Calculated properties

## Mo3WSe12 (space group R-3)
HSE06 hybrid DFT results
ΔE_mix vs. Im-3 WSe3 and Im-3 MoSe3: 1.142 meV per atom